HSE06 run on tetragonal B3N2P (I-4m2), -1.5% biaxial strain in the (110) plane finished: calculated bandgap = 2.2 eV
TASK run on monoclinic Y5InN6 (P2/m) finished: calculated bandgap = 1.6 eV
r2SCAN run on MoCu (Amm2) finished: calculated bandgap = 0.0 eV
HSE06 run on cubic TiFe2Pb (Fm-3m) finished: calculated bandgap = 1.3 eV
HISS run on tetragonal Sr2LaNi (P4mm) finished: calculated bandgap = 0.0 eV
B3LYP run on monoclinic PbCd3Se2S2 (C2), +4.5% shear strain between [001] and [010] finished: calculated bandgap = 2.5 eV
HISS run on tetragonal In4AlPAs4 (I-4m2) finished: calculated bandgap = 1.3 eV
HISS run on tetragonal K2Li2SeTe (P4mm), +2.4% uniaxial strain along [110], other dimensions held finished: calculated bandgap = 3.5 eV